Relaxed structures from a DFT study of the intrinsic stacking fault on (111) in a random zinc-blende Cd0.75Hg0.25Te alloy

They can include metastable forms and reference structures, such as a clean host or a free molecule. Learned potentials proposed many of the starting structures, and made any amorphous part.

The alloy (54 Cd, 18 Hg and 72 Te atoms), relaxed in r2SCAN:
144
Lattice="13.919 -8.0361 0 0 16.0723 0 -2.3198 1.3394 22.7483" pbc="T T T"
Cd 9.28 -5.355 0.486
Hg 2.323 -1.335 0.494
Cd 6.962 -1.341 0.487
Cd 11.6 -1.34 0.484
Cd 0 2.679 0.49
Hg 4.643 2.682 0.491
Cd 9.283 2.68 0.486
Cd 2.321 6.698 0.487
Cd 6.958 6.698 0.484
Hg 11.599 6.701 0.492
Cd 0.002 10.719 0.488
Cd 4.639 10.714 0.485
Te 9.279 -5.357 3.332
Te 2.319 -1.336 3.343
Te 6.959 -1.341 3.333
Te 11.6 -1.339 3.331
Te -0.001 2.68 3.334
Te 4.638 2.678 3.345
Te 9.274 2.675 3.331
Te 2.316 6.695 3.332
Te 6.964 6.692 3.329
Te 11.597 6.703 3.341
Te -0.002 10.712 3.332
Te 4.644 10.715 3.331
Cd 6.962 -4.018 4.281
Cd 11.597 -4.016 4.278
Cd 0 0.003 4.282
Cd 4.641 -0.002 4.281
Cd 9.282 -0.002 4.277
Cd 2.318 4.018 4.281
Cd 6.959 4.019 4.283
Hg 11.597 4.019 4.288
Cd -0.001 8.038 4.282
Hg 4.641 8.035 4.287
Cd 9.274 8.039 4.281
Hg 2.319 12.051 4.289
Te 11.604 -4.021 7.117
Te 4.644 -0.005 7.121
Te 9.273 0.003 7.116
Te 2.318 4.024 7.12
Te 6.958 4.016 7.123
Te 11.597 4.024 7.131
Te 0.004 8.032 7.119
Te 4.639 8.033 7.133
Te 9.278 8.036 7.121
Te 6.951 12.048 7.119
Te 2.319 12.053 7.136
Te -0.008 16.069 7.121
Cd 11.596 -6.696 8.068
Cd 4.639 -2.679 8.072
Hg 9.277 -2.679 8.066
Hg 2.319 1.338 8.07
Cd 6.958 1.34 8.07
Hg 11.598 1.338 8.073
Cd -0.004 5.357 8.071
Cd 4.64 5.352 8.07
Cd 9.274 5.358 8.067
Cd 2.317 9.373 8.068
Cd 6.961 9.374 8.071
Cd 0 13.393 8.071
Te 11.599 -6.688 10.906
Te 9.28 -2.679 10.915
Te 2.319 1.337 10.919
Te 6.951 1.332 10.907
Te 11.601 1.335 10.916
Te 0.002 5.357 10.909
Te 4.641 5.355 10.911
Te 9.273 5.357 10.907
Te 2.33 9.369 10.909
Te 6.962 9.373 10.911
Te 0.005 13.395 10.91
Te 4.64 13.391 10.912
Cd 9.28 -5.358 11.856
Cd 6.96 -1.343 11.856
Cd 11.602 -1.345 11.855
Cd -0.001 2.679 11.854
Cd 4.64 2.678 11.856
Hg 9.278 2.676 11.859
Cd 2.321 6.694 11.858
Cd 6.957 6.696 11.859
Hg 11.597 6.696 11.856
Hg 0.004 10.714 11.863
Cd 4.643 10.714 11.858
Cd 2.321 14.73 11.859
Te 2.325 -1.341 14.698
Te 6.959 -1.339 14.697
Te 11.6 -1.33 14.695
Te 0.005 2.682 14.694
Te 4.638 2.679 14.697
Te 9.272 2.676 14.705
Te 2.319 6.698 14.698
Te 6.957 6.698 14.698
Te 11.591 6.698 14.7
Te 0.004 10.714 14.708
Te 4.64 10.718 14.697
Te 9.273 10.713 14.696
Cd 6.959 -4.015 15.645
Hg 11.6 -4.016 15.644
Cd 4.64 0.003 15.642
Cd 9.278 -0.003 15.645
Cd 2.322 4.019 15.645
Cd 6.954 4.021 15.642
Hg 11.596 4.017 15.649
Cd 0.001 8.034 15.648
Cd 4.637 8.038 15.641
Cd 9.274 8.039 15.648
Cd 2.321 12.058 15.648
Hg -0.005 16.071 15.645
Te 6.961 -4.015 18.484
Te 11.601 -4.018 18.493
Te 4.643 -0.007 18.481
Te 9.291 -0.005 18.484
Te 2.317 4.022 18.483
Te 6.967 4.021 18.482
Te 11.6 4.017 18.5
Te 0.003 8.036 18.487
Te 4.641 8.049 18.48
Te 9.279 8.036 18.487
Te 2.322 12.055 18.488
Te -0.006 16.067 18.491
Cd 11.597 -6.697 19.433
Cd 4.642 -2.68 19.44
Cd 9.28 -2.68 19.438
Hg 2.321 1.34 19.433
Hg 6.963 1.338 19.435
Cd 11.603 1.338 19.44
Cd 0.002 5.358 19.439
Hg 4.641 5.361 19.432
Cd 9.28 5.361 19.441
Cd 2.32 9.376 19.44
Cd 6.963 9.378 19.434
Cd 0.005 13.392 19.439
Te 11.601 -6.692 22.28
Te 4.639 -2.679 22.284
Te 9.28 -2.679 22.284
Te 2.326 1.341 22.285
Te 6.96 1.34 22.289
Te 11.599 1.341 22.286
Te -0.004 5.36 22.284
Te 4.646 5.361 22.284
Te 9.28 5.355 22.285
Te 2.319 9.375 22.284
Te 6.953 9.381 22.279
Te 0.002 13.39 22.285

The alloy (54 Cd, 18 Hg and 72 Te atoms), relaxed in r2SCAN:
144
Lattice="13.919 -8.0361 0 0 16.0723 0 0 -2.6787 22.7482" pbc="T T T"
Cd 9.28 -5.358 0.488
Cd 2.32 -1.338 0.491
Hg 6.963 -1.334 0.493
Cd 11.601 -1.34 0.486
Cd 0 2.678 0.485
Cd 4.64 2.681 0.485
Cd 9.28 2.682 0.485
Cd 2.321 6.701 0.487
Cd 6.959 6.697 0.483
Cd 11.6 6.701 0.488
Hg 0.002 10.718 0.493
Hg 4.642 10.717 0.492
Te 9.28 -5.36 3.333
Te 2.32 -1.339 3.335
Te 6.959 -1.341 3.346
Te 11.594 -1.344 3.332
Te 0.002 2.678 3.331
Te 4.636 2.676 3.332
Te 9.285 2.673 3.331
Te 2.319 6.693 3.332
Te 6.964 6.697 3.33
Te 11.6 6.697 3.333
Te -0.001 10.72 3.342
Te 4.64 10.717 3.341
Cd 6.962 -4.022 4.279
Cd 11.602 -4.022 4.277
Cd -0.001 0.001 4.279
Cd 4.639 0 4.281
Cd 9.28 -0.001 4.284
Cd 2.32 4.019 4.282
Hg 6.962 4.017 4.287
Cd 11.595 4.02 4.282
Hg -0.001 8.036 4.288
Hg 4.64 8.032 4.288
Cd 9.282 8.036 4.281
Cd 2.321 12.055 4.282
Te 6.965 -4.025 7.12
Te 11.594 -4.016 7.116
Te 0.005 -0.004 7.118
Te 4.639 0.005 7.121
Te 9.278 -0.003 7.123
Te 2.325 4.013 7.12
Te 6.96 4.014 7.133
Te 11.599 4.017 7.122
Te -0.001 8.041 7.131
Te 4.64 8.033 7.135
Te 9.271 8.029 7.119
Te 2.313 12.049 7.121
Hg 11.597 -6.698 8.066
Hg 4.64 -2.681 8.07
Cd 9.278 -2.679 8.07
Cd 2.317 1.339 8.071
Cd 6.96 1.333 8.071
Cd 11.595 1.338 8.067
Hg -0.001 5.355 8.073
Cd 4.637 5.355 8.068
Cd 9.282 5.355 8.07
Cd 13.916 5.358 8.068
Cd 2.321 9.374 8.071
Cd 6.959 9.374 8.073
Te 11.598 -6.695 10.915
Te 4.638 -2.679 10.918
Te 9.269 -2.684 10.907
Te 2.321 1.342 10.909
Te 6.959 1.339 10.911
Te 11.591 1.341 10.907
Te 0 5.355 10.916
Te 4.649 5.354 10.909
Te 9.28 5.358 10.911
Te 2.323 9.379 10.91
Te 6.958 9.375 10.912
Te -0.001 13.405 10.906
Cd 9.278 -5.359 11.858
Cd 2.318 -1.337 11.853
Cd 6.958 -1.338 11.856
Hg 11.596 -1.34 11.859
Cd 0.001 2.675 11.855
Cd 4.64 2.678 11.859
Cd 9.276 2.68 11.859
Hg 13.916 2.68 11.856
Hg 2.322 6.698 11.863
Cd 6.961 6.698 11.859
Cd 11.598 6.699 11.855
Cd 4.639 10.714 11.859
Te 9.279 -5.359 14.698
Te 2.326 -1.338 14.693
Te 6.959 -1.341 14.697
Te 11.592 -1.345 14.705
Te 0.001 2.686 14.695
Te 4.641 2.678 14.698
Te 9.278 2.678 14.698
Te 13.912 2.677 14.699
Te 2.325 6.693 14.708
Te 6.96 6.697 14.698
Te 11.595 6.693 14.695
Te 4.646 10.711 14.698
Cd 6.96 -4.017 15.645
Cd 11.598 -4.024 15.645
Hg 0.002 0 15.644
Cd 4.643 0 15.645
Cd 9.274 0.001 15.642
Hg 13.917 -0.003 15.65
Cd 2.322 4.014 15.648
Cd 6.959 4.018 15.642
Cd 11.596 4.019 15.647
Cd 4.642 8.037 15.648
Cd 9.28 8.036 15.646
Hg 2.315 12.052 15.643
Te 6.96 -4.021 18.483
Te 11.61 -4.023 18.483
Te 0.001 0.001 18.493
Te 4.635 0.005 18.482
Te 9.285 0.005 18.481
Te 2.322 4.019 18.487
Te 6.961 4.031 18.482
Te 11.599 4.02 18.485
Te -0.001 8.036 18.5
Te 4.641 8.037 18.488
Te 9.28 8.039 18.485
Te 2.312 12.051 18.489
Cd 11.598 -6.697 19.438
Hg 4.639 -2.678 19.435
Hg 9.281 -2.678 19.434
Cd 2.32 1.342 19.439
Hg 6.96 1.344 19.434
Cd 11.599 1.343 19.438
Cd 0.002 5.357 19.44
Cd 4.639 5.36 19.439
Cd 9.282 5.361 19.438
Cd 13.916 5.359 19.436
Cd 2.323 9.373 19.435
Cd 6.96 9.377 19.437
Te 11.599 -6.697 22.283
Te 4.637 -2.676 22.289
Te 9.287 -2.674 22.286
Te 2.319 1.341 22.284
Te 6.959 1.34 22.289
Te 11.594 1.346 22.282
Te 0 5.355 22.285
Te 4.64 5.354 22.283
Te 9.279 5.359 22.283
Te 2.321 9.382 22.281
Te 6.966 9.378 22.281
Te 0.001 13.394 22.284

The alloy (54 Cd, 18 Hg and 72 Te atoms), relaxed in r2SCAN:
144
Lattice="13.919 -8.0361 0 0 16.0723 0 2.3198 1.3394 22.7485" pbc="T T T"
Cd 13.919 -5.356 0.487
Hg 6.962 -1.336 0.492
Cd 11.601 -1.341 0.487
Cd 4.639 2.68 0.488
Hg 9.282 2.683 0.491
Cd 13.921 2.679 0.488
Cd 2.32 6.696 0.485
Cd 6.961 6.698 0.484
Cd 11.598 6.699 0.487
Cd 4.64 10.718 0.487
Cd 9.278 10.714 0.484
Hg 2.322 14.736 0.493
Te 13.92 -5.357 3.332
Te 6.96 -1.337 3.343
Te 11.6 -1.341 3.333
Te 4.64 2.679 3.333
Te 9.28 2.678 3.345
Te 13.915 2.675 3.333
Te 2.322 6.697 3.331
Te 6.956 6.695 3.33
Te 11.605 6.692 3.331
Te 4.639 10.712 3.332
Te 9.284 10.715 3.33
Te 2.319 14.739 3.343
Cd 11.602 -4.018 4.28
Cd 4.642 0.002 4.282
Cd 9.282 -0.002 4.281
Cd 13.923 -0.003 4.277
Cd 2.319 4.019 4.278
Cd 6.96 4.018 4.28
Cd 11.6 4.018 4.283
Cd 4.64 8.037 4.281
Hg 9.281 8.035 4.286
Cd 13.915 8.039 4.282
Hg 2.32 12.054 4.289
Hg 6.96 12.051 4.288
Te 11.592 -4.024 7.119
Te 4.633 -0.004 7.121
Te 9.285 -0.006 7.121
Te 13.914 0.002 7.116
Te 2.326 4.015 7.117
Te 6.959 4.024 7.12
Te 11.599 4.016 7.123
Te 4.645 8.032 7.119
Te 9.28 8.033 7.133
Te 13.919 8.036 7.122
Te 2.319 12.06 7.132
Te 6.96 12.052 7.135
Cd 9.28 -2.679 8.073
Hg 13.917 -2.68 8.066
Cd 2.317 1.341 8.068
Hg 6.96 1.338 8.07
Cd 11.599 1.34 8.07
Cd 4.637 5.357 8.07
Cd 9.28 5.352 8.07
Cd 13.915 5.357 8.068
Hg 2.319 9.373 8.073
Cd 6.957 9.373 8.068
Cd 11.602 9.373 8.07
Cd 4.641 13.393 8.071
Te 9.277 -2.681 10.912
Te 13.917 -2.679 10.915
Te 2.317 1.348 10.906
Te 6.956 1.337 10.919
Te 11.588 1.331 10.907
Te 4.64 5.357 10.909
Te 9.278 5.355 10.911
Te 13.909 5.357 10.907
Te 2.319 9.371 10.916
Te 6.967 9.369 10.908
Te 11.598 9.373 10.911
Te 4.642 13.395 10.91
Cd 13.917 -5.358 11.856
Cd 6.958 -1.342 11.86
Cd 11.597 -1.343 11.858
Cd 4.636 2.679 11.853
Cd 9.277 2.678 11.857
Hg 13.915 2.676 11.859
Cd 2.32 6.691 11.854
Cd 6.959 6.694 11.858
Cd 11.594 6.696 11.859
Hg 4.64 10.714 11.862
Cd 9.28 10.714 11.858
Hg 2.315 14.732 11.856
Te 13.915 -5.359 14.696
Te 6.967 -1.34 14.698
Te 11.601 -1.339 14.698
Te 4.647 2.682 14.693
Te 9.28 2.679 14.697
Te 13.913 2.676 14.705
Te 2.323 6.706 14.694
Te 6.962 6.699 14.698
Te 11.599 6.699 14.698
Te 4.646 10.714 14.708
Te 9.281 10.718 14.698
Te 2.314 14.734 14.7
Cd 11.601 -4.016 15.647
Hg 4.637 -0.001 15.645
Cd 9.282 0.003 15.645
Cd 13.92 -0.003 15.644
Hg 2.323 4.02 15.643
Cd 6.964 4.02 15.643
Cd 11.595 4.022 15.644
Cd 4.643 8.034 15.648
Cd 9.28 8.039 15.642
Cd 13.916 8.039 15.647
Hg 2.319 12.053 15.649
Cd 6.963 12.058 15.648
Te 11.599 -4.016 18.486
Te 4.631 -0.004 18.491
Te 9.28 -0.006 18.483
Te 13.93 -0.005 18.482
Te 2.32 4.019 18.492
Te 6.954 4.023 18.481
Te 11.604 4.022 18.483
Te 4.642 8.037 18.487
Te 9.279 8.05 18.481
Te 13.917 8.036 18.485
Te 2.32 12.053 18.5
Te 6.96 12.056 18.488
Cd 9.28 -2.679 19.441
Cd 13.918 -2.68 19.437
Cd 2.317 1.34 19.434
Hg 6.959 1.34 19.433
Hg 11.601 1.339 19.433
Cd 4.639 5.359 19.438
Hg 9.28 5.361 19.433
Cd 13.917 5.359 19.439
Cd 2.322 9.374 19.44
Cd 6.958 9.377 19.439
Cd 11.601 9.378 19.439
Cd 4.642 13.393 19.439
Te 9.28 -2.682 22.284
Te 13.918 -2.679 22.283
Te 2.314 1.344 22.28
Te 6.961 1.343 22.285
Te 11.604 1.341 22.284
Te 4.639 5.357 22.284
Te 9.276 5.359 22.286
Te 13.926 5.362 22.283
Te 2.32 9.376 22.285
Te 6.959 9.376 22.284
Te 11.599 9.375 22.284
Te 4.64 13.391 22.286

The alloy (54 Cd, 18 Hg and 72 Te atoms), relaxed in r2SCAN:
144
Lattice="13.919 -8.0361 0 0 16.0723 0 0 -2.6787 22.7485" pbc="T T T"
Cd 11.598 -6.697 0.479
Hg 4.64 -2.677 0.477
Cd 9.279 -2.68 0.477
Cd 2.318 1.341 0.48
Hg 6.961 1.341 0.473
Cd 11.602 1.34 0.476
Cd 0 5.357 0.478
Cd 4.638 5.359 0.475
Cd 9.28 5.36 0.477
Cd 2.32 9.372 0.476
Cd 6.959 9.374 0.475
Hg -0.001 13.393 0.476
Te 11.599 -6.697 3.324
Te 4.641 -2.679 3.332
Te 9.28 -2.679 3.323
Te 2.32 1.341 3.324
Te 6.96 1.332 3.329
Te 11.592 1.345 3.32
Te 0.001 5.355 3.322
Te 4.638 5.355 3.321
Te 9.283 5.361 3.322
Te 2.32 9.381 3.32
Te 6.965 9.379 3.32
Te 0 13.394 3.33
Cd 6.961 -4.018 4.273
Cd 11.601 -4.018 4.271
Cd 0 0.002 4.272
Cd 4.637 -0.001 4.276
Cd 9.283 -0.002 4.277
Cd 2.32 4.02 4.276
Hg 6.961 4.014 4.282
Cd 11.597 4.02 4.276
Hg -0.001 8.039 4.279
Hg 4.639 8.036 4.279
Cd 9.279 8.037 4.276
Cd 2.322 12.057 4.275
Te 6.963 -4.022 7.119
Te 11.595 -4.016 7.117
Te 0.004 -0.001 7.118
Te 4.638 0.005 7.122
Te 9.279 -0.003 7.122
Te 2.324 4.015 7.12
Te 6.961 4.016 7.134
Te 11.6 4.017 7.121
Te -0.001 8.04 7.128
Te 4.641 8.035 7.131
Te 9.274 8.032 7.12
Te 2.314 12.052 7.12
Hg 11.597 -6.696 8.073
Hg 4.639 -2.68 8.076
Cd 9.277 -2.679 8.069
Cd 2.316 1.34 8.071
Cd 6.961 1.335 8.07
Cd 11.596 1.338 8.066
Hg -0.001 5.357 8.078
Cd 4.637 5.356 8.068
Cd 9.284 5.356 8.07
Cd 13.917 5.359 8.068
Cd 2.321 9.374 8.068
Cd 6.96 9.376 8.071
Te 11.599 -6.696 10.92
Te 4.638 -2.68 10.922
Te 9.269 -2.686 10.906
Te 2.321 1.341 10.91
Te 6.96 1.338 10.91
Te 11.592 1.339 10.905
Te 0.001 5.354 10.919
Te 4.649 5.352 10.908
Te 9.281 5.356 10.911
Te 2.323 9.377 10.907
Te 6.958 9.373 10.91
Te -0.001 13.403 10.906
Cd 9.277 -5.36 11.858
Cd 2.317 -1.338 11.854
Cd 6.959 -1.339 11.857
Hg 11.595 -1.341 11.86
Cd 0.003 2.674 11.857
Cd 4.641 2.677 11.858
Cd 9.277 2.678 11.859
Hg 13.916 2.678 11.855
Hg 2.323 6.697 11.863
Cd 6.962 6.696 11.858
Cd 11.599 6.696 11.857
Cd 4.639 10.712 11.859
Te 9.279 -5.356 14.698
Te 2.326 -1.334 14.694
Te 6.959 -1.338 14.698
Te 11.592 -1.341 14.705
Te 0.002 2.689 14.697
Te 4.641 2.681 14.698
Te 9.278 2.681 14.698
Te 13.912 2.68 14.698
Te 2.325 6.697 14.708
Te 6.961 6.701 14.697
Te 11.595 6.696 14.697
Te 4.646 10.714 14.697
Cd 6.96 -4.014 15.644
Cd 11.598 -4.021 15.645
Hg 0.002 0.003 15.646
Cd 4.643 0.003 15.645
Cd 9.274 0.004 15.644
Hg 13.917 0 15.649
Cd 2.322 4.017 15.649
Cd 6.959 4.021 15.641
Cd 11.596 4.021 15.647
Cd 4.642 8.041 15.647
Cd 9.28 8.039 15.646
Hg 2.315 12.054 15.643
Te 6.959 -4.024 18.482
Te 11.61 -4.026 18.484
Te 0.002 -0.002 18.495
Te 4.636 0.003 18.483
Te 9.283 0.001 18.483
Te 2.323 4.017 18.488
Te 6.961 4.03 18.481
Te 11.598 4.016 18.486
Te 0 8.033 18.5
Te 4.641 8.036 18.487
Te 9.28 8.037 18.486
Te 2.312 12.048 18.489
Cd 11.599 -6.7 19.434
Hg 4.638 -2.68 19.432
Hg 9.28 -2.682 19.432
Cd 2.321 1.34 19.435
Hg 6.96 1.342 19.432
Cd 11.599 1.34 19.434
Cd 0.003 5.353 19.437
Cd 4.64 5.358 19.435
Cd 9.282 5.359 19.433
Cd 13.915 5.354 19.432
Cd 2.323 9.373 19.431
Cd 6.96 9.375 19.434
Te 11.6 -6.697 22.275
Te 4.636 -2.676 22.276
Te 9.285 -2.682 22.277
Te 2.32 1.34 22.275
Te 6.96 1.347 22.278
Te 11.591 1.336 22.272
Te 0 5.356 22.277
Te 4.641 5.358 22.274
Te 9.281 5.359 22.272
Te 2.32 9.37 22.271
Te 6.966 9.372 22.272
Te 0 13.401 22.272

The alloy (54 Cd, 18 Hg and 72 Te atoms), relaxed in r2SCAN:
144
Lattice="13.919 -8.0361 0 0 16.0723 0 2.3198 1.3394 22.7488" pbc="T T T"
Cd 9.278 -2.68 0.476
Cd 13.918 -2.68 0.478
Cd 2.317 1.341 0.48
Hg 6.96 1.342 0.476
Cd 11.602 1.339 0.478
Cd 4.636 5.359 0.476
Cd 9.28 5.362 0.476
Hg 13.916 5.356 0.473
Cd 2.32 9.374 0.481
Cd 6.96 9.375 0.474
Cd 11.598 9.375 0.475
Hg 4.64 13.394 0.474
Te 9.285 -2.676 3.321
Te 13.919 -2.68 3.324
Te 2.32 1.338 3.324
Te 6.961 1.339 3.334
Te 11.601 1.338 3.324
Te 9.279 5.35 3.321
Te 4.64 5.358 3.322
Te 13.912 5.361 3.326
Te 2.321 9.372 3.324
Te 6.956 9.373 3.32
Te 11.603 9.377 3.32
Te 4.639 13.397 3.326
Cd 11.599 -4.019 4.275
Cd 4.641 0.003 4.276
Cd 9.281 -0.001 4.274
Cd 13.922 -0.001 4.272
Cd 2.32 4.018 4.272
Cd 6.957 4.018 4.275
Cd 11.598 4.016 4.275
Cd 4.638 8.037 4.277
Hg 9.279 8.035 4.279
Cd 13.919 8.037 4.275
Hg 2.318 12.058 4.281
Hg 6.96 12.053 4.279
Te 11.594 -4.023 7.119
Te 4.635 -0.003 7.121
Te 9.283 -0.004 7.12
Te 13.915 0.001 7.118
Te 2.324 4.016 7.118
Te 6.958 4.023 7.121
Te 11.6 4.016 7.121
Te 4.644 8.033 7.121
Te 9.281 8.034 7.131
Te 13.921 8.035 7.12
Te 2.32 12.058 7.131
Te 6.961 12.053 7.132
Cd 9.28 -2.678 8.071
Hg 13.918 -2.679 8.073
Cd 2.318 1.341 8.067
Hg 6.96 1.339 8.076
Cd 11.598 1.34 8.069
Cd 4.637 5.358 8.071
Cd 9.281 5.353 8.069
Cd 13.916 5.356 8.067
Hg 2.319 9.374 8.079
Cd 6.958 9.374 8.067
Cd 11.604 9.374 8.069
Cd 4.642 13.393 8.07
Te 9.279 -2.68 10.911
Te 13.919 -2.678 10.92
Te 2.319 1.349 10.905
Te 6.958 1.338 10.922
Te 11.59 1.333 10.907
Te 4.642 5.359 10.909
Te 9.28 5.356 10.909
Te 13.912 5.358 10.906
Te 2.321 9.373 10.92
Te 6.97 9.371 10.908
Te 11.601 9.374 10.91
Te 4.644 13.395 10.909
Cd 13.919 -5.358 11.857
Cd 6.96 -1.342 11.859
Cd 11.597 -1.341 11.858
Cd 4.637 2.681 11.854
Cd 9.28 2.68 11.857
Hg 13.915 2.677 11.86
Cd 2.323 6.692 11.857
Cd 6.961 6.696 11.858
Cd 11.597 6.697 11.858
Hg 4.644 10.715 11.863
Cd 9.283 10.715 11.857
Hg 2.318 14.733 11.855
Te 13.913 -5.361 14.697
Te 6.965 -1.342 14.698
Te 11.598 -1.34 14.699
Te 4.644 2.681 14.694
Te 9.277 2.678 14.697
Te 13.91 2.675 14.706
Te 2.32 6.705 14.697
Te 6.959 6.697 14.698
Te 11.596 6.697 14.698
Te 4.644 10.712 14.708
Te 9.279 10.716 14.697
Te 2.311 14.731 14.699
Cd 11.599 -4.017 15.646
Hg 4.634 -0.003 15.643
Cd 9.279 0.002 15.644
Cd 13.917 -0.005 15.646
Hg 2.321 4.019 15.645
Cd 6.961 4.019 15.644
Cd 11.592 4.02 15.644
Cd 4.641 8.033 15.649
Cd 9.278 8.038 15.641
Cd 13.914 8.037 15.647
Hg 2.317 12.052 15.649
Cd 6.961 12.056 15.648
Te 11.602 -4.015 18.486
Te 4.634 -0.004 18.489
Te 9.28 -0.003 18.483
Te 13.93 -0.004 18.484
Te 2.323 4.019 18.494
Te 6.957 4.024 18.482
Te 11.604 4.022 18.483
Te 4.643 8.038 18.488
Te 13.919 8.036 18.486
Te 9.282 8.052 18.481
Te 2.321 12.054 18.5
Te 6.963 12.057 18.488
Cd 9.282 -2.677 19.435
Cd 13.921 -2.679 19.434
Cd 2.318 1.339 19.43
Hg 6.96 1.342 19.432
Hg 11.601 1.34 19.434
Cd 4.641 5.361 19.436
Hg 9.28 5.363 19.43
Cd 13.919 5.36 19.433
Cd 2.323 9.374 19.437
Cd 6.96 9.379 19.435
Cd 11.603 9.379 19.434
Cd 4.644 13.393 19.432
Te 9.286 -2.683 22.273
Te 13.92 -2.679 22.274
Te 2.32 1.346 22.27
Te 6.956 1.344 22.276
Te 11.604 1.337 22.279
Te 4.639 5.358 22.276
Te 9.278 5.366 22.276
Te 13.909 5.352 22.271
Te 2.32 9.374 22.277
Te 6.959 9.376 22.274
Te 11.6 9.376 22.274
Te 4.638 13.387 22.272

The alloy (54 Cd, 18 Hg and 72 Te atoms), relaxed in r2SCAN:
144
Lattice="13.919 -8.0361 0 0 16.0723 0 -2.3198 1.3394 22.7487" pbc="T T T"
Cd 11.599 -6.696 0.477
Hg 4.642 -2.678 0.475
Cd 9.28 -2.68 0.478
Cd 2.318 1.341 0.481
Hg 6.961 1.342 0.475
Cd 11.603 1.341 0.479
Cd 0.001 5.357 0.477
Cd 4.638 5.359 0.474
Cd 9.282 5.361 0.475
Cd 2.323 9.374 0.478
Cd 6.96 9.373 0.475
Hg 0 13.392 0.474
Te 11.599 -6.698 3.322
Te 4.645 -2.678 3.328
Te 9.28 -2.68 3.324
Te 2.321 1.338 3.325
Te 6.962 1.338 3.333
Te 11.601 1.337 3.324
Te 4.64 5.349 3.32
Te 0.001 5.358 3.323
Te 9.271 5.362 3.32
Te 2.318 9.373 3.323
Te 6.963 9.377 3.32
Te 0 13.397 3.325
Cd 6.962 -4.021 4.275
Cd 11.6 -4.018 4.271
Cd 0.001 0.003 4.274
Cd 4.638 0 4.274
Cd 9.284 -0.002 4.273
Cd 2.318 4.016 4.274
Cd 6.96 4.016 4.277
Hg 11.596 4.022 4.279
Cd -0.001 8.037 4.277
Hg 4.64 8.033 4.28
Cd 9.279 8.037 4.276
Hg 2.321 12.055 4.28
Te 11.602 -4.02 7.117
Te 4.642 -0.004 7.12
Te 9.275 0.002 7.119
Te 2.317 4.023 7.119
Te 6.958 4.016 7.122
Te 11.598 4.022 7.129
Te 0.003 8.033 7.121
Te 4.64 8.034 7.132
Te 9.28 8.035 7.12
Te 6.953 12.05 7.12
Te 2.32 12.053 7.133
Te -0.006 16.069 7.119
Cd 11.597 -6.696 8.066
Cd 4.639 -2.678 8.072
Hg 9.277 -2.679 8.073
Hg 2.318 1.339 8.075
Cd 6.957 1.34 8.07
Hg 11.598 1.339 8.079
Cd -0.004 5.358 8.07
Cd 4.639 5.352 8.069
Cd 9.276 5.356 8.066
Cd 2.317 9.374 8.068
Cd 6.963 9.373 8.07
Cd 0.001 13.393 8.069
Te 11.597 -6.687 10.904
Te 9.278 -2.678 10.92
Te 2.317 1.338 10.922
Te 6.949 1.333 10.907
Te 11.599 1.337 10.92
Te 0.001 5.359 10.909
Te 4.639 5.356 10.909
Te 9.271 5.358 10.906
Te 2.329 9.371 10.908
Te 6.96 9.374 10.91
Te 0.003 13.396 10.908
Te 4.638 13.392 10.912
Cd 9.278 -5.358 11.857
Cd 6.957 -1.341 11.858
Cd 11.601 -1.344 11.857
Cd -0.004 2.681 11.854
Cd 4.639 2.68 11.857
Hg 9.275 2.678 11.86
Cd 2.32 6.695 11.858
Cd 6.956 6.697 11.858
Hg 11.596 6.697 11.855
Hg 0.003 10.716 11.863
Cd 4.642 10.715 11.857
Cd 2.319 14.731 11.859
Te 2.327 -1.342 14.698
Te 6.961 -1.34 14.699
Te 11.603 -1.331 14.697
Te 0.007 2.681 14.693
Te 4.64 2.678 14.697
Te 9.273 2.675 14.706
Te 2.322 6.697 14.698
Te 6.959 6.696 14.698
Te 11.593 6.695 14.699
Te 0.007 10.713 14.709
Te 4.643 10.716 14.697
Te 9.276 10.711 14.696
Cd 6.962 -4.017 15.646
Hg 11.603 -4.017 15.645
Cd 4.642 0.002 15.645
Cd 9.28 -0.004 15.646
Cd 2.324 4.019 15.644
Cd 6.955 4.02 15.644
Hg 11.599 4.016 15.65
Cd 0.004 8.033 15.649
Cd 4.641 8.037 15.641
Cd 9.277 8.037 15.647
Cd 2.324 12.057 15.648
Hg -0.003 16.07 15.644
Te 6.96 -4.015 18.485
Te 11.599 -4.017 18.494
Te 4.638 -0.003 18.483
Te 9.289 -0.004 18.484
Te 2.314 4.024 18.482
Te 6.962 4.021 18.483
Te 11.598 4.018 18.501
Te 0.002 8.038 18.488
Te 9.277 8.036 18.486
Te 4.64 8.051 18.48
Te 2.32 12.057 18.488
Te -0.009 16.069 18.489
Cd 4.64 -2.677 19.434
Cd 9.278 -2.679 19.434
Hg 2.318 1.342 19.432
Hg 6.959 1.339 19.434
Cd 11.601 1.338 19.436
Cd -0.001 5.36 19.435
Hg 4.639 5.363 19.429
Cd 9.277 5.36 19.436
Cd 2.319 9.379 19.435
Cd 6.962 9.38 19.432
Cd 11.595 9.376 19.43
Cd 0.002 13.394 19.432
Te 11.6 -6.689 22.271
Te 4.649 -2.684 22.271
Te 9.282 -2.678 22.275
Te 2.317 1.343 22.277
Te 6.966 1.336 22.28
Te 11.601 1.339 22.276
Te 0 5.357 22.275
Te 4.64 5.366 22.275
Te 9.272 5.353 22.274
Te 2.321 9.376 22.275
Te 6.962 9.377 22.272
Te 0.002 13.387 22.272
